Simulation summary

1T-NbSe<sub>2</sub> | r²SCAN+D3(BJ) (remark: without LO-TO splitting) | highest-frequency Γ mode without LO–TO splitting 311 cm-1
TiNbRu3Al (Amm2) | MACE-MPA-0 (machine-learned potential) (remark: without LO-TO splitting) | highest-frequency Γ mode without LO–TO splitting 311 cm-1
Ga2Al4P3As3 (P3m1) | DFT (PBEsol) (remark: without LO-TO splitting) | highest-frequency Γ mode without LO–TO splitting 451 cm-1
LaAgAl6 (P4/mmm) | DFT (PBEsol) (remark: without LO-TO splitting) | highest-frequency Γ mode without LO–TO splitting 425 cm-1
InGaAs2 (Cm), -0.75% biaxial strain in the (001) plane | DFT (PBEsol) (remark: without LO-TO splitting) | highest-frequency Γ mode without LO–TO splitting 249 cm-1
orthorhombic TiMo<sub>2</sub>TaSi<sub>4</sub> (No. 25), +1.5% uniaxial strain along [010] | DFT (PBEsol) (remark: without LO-TO splitting) | highest-frequency Γ mode without LO–TO splitting 411 cm-1
orthorhombic Rb<sub>2</sub>CuAuC<sub>4</sub> (No. 47), at 1.5 GPa | hybrid DFT (HSE06) (remark: without LO-TO splitting) | highest-frequency Γ mode without LO–TO splitting 2099 cm-1
orthorhombic PtPO<sub>2</sub>F<sub>6</sub> (No. 65) | HSE06+D3(BJ) (remark: without LO-TO splitting) | highest-frequency Γ mode without LO–TO splitting 1580 cm-1
cubic Cs<sub>3</sub>SeO<sub>4</sub>F (No. 215) | PBEsol+D4 (remark: without LO-TO splitting) | highest-frequency Γ mode without LO–TO splitting 826 cm-1
orthorhombic TiRu<sub>2</sub>RhAl<sub>2</sub> (No. 65), +1.2% uniaxial strain along [010] | MACE-MPA-0 (machine-learned potential) (remark: without LO-TO splitting) | highest-frequency Γ mode without LO–TO splitting 312 cm-1
CaMg2Sb2 (P-3m1), +1% uniaxial strain along [11-20] | DFT (r2SCAN) (remark: without LO-TO splitting) | highest-frequency Γ mode without LO–TO splitting 251 cm-1
V2S (P4/nmm) | r²SCAN+D3(BJ) (remark: without LO-TO splitting) | highest-frequency Γ mode without LO–TO splitting 398 cm-1